{"compound": "CsCaHfF7", "space_group": "#57", "method": "HSE", "calculated band-gap energy [eV]": 8.7}
{"compound": "BaSO4", "space_group": "#121", "method": "r²SCAN", "calculated lowest direct bandgap [eV]": 6.49}
{"compound": "SrSc4TiRu4", "space_group": "#129", "system": "(0 0 1) face", "method": "r²SCAN", "work function Φ [eV]": 2.5}
{"compound": "CsSbO3", "space_group": "#148", "method": "HSE06+D3", "net magnetization [μB per atom]": 0.0}
{"compound": "La3Sn", "space_group": "Pm-3m", "system": "(111) surface", "method": "GGA-PBE", "work function Φ [eV]": 3.1}
{"compound": "NdNiAl", "space_group": "Pnma", "system": "(101) surface", "method": "RPBE", "ΔE_H (RPBE) [eV]": -0.75, "ΔE_O (RPBE) [eV]": -1.95, "RPBE adsorption energy difference E_ads(H) − E_ads(O) [eV]": 1.20}
{"compound": "YAlO3", "space_group": "R-3c", "method": "r²SCAN", "formation energy ΔEcp relative to the most competing phases [meV atom⁻¹]": 26}
{"compound": "NV⁻ in strained 3C-SiC (ε = (+1, +1, +1)%, [¹³C] = 3.55%, [²⁹Si] = 0.5%)", "method": "r²SCAN hyperfine tensors in a cluster-correlation expansion (single nuclei)", "Ramsey coherence time T2* [µs]": 0.856}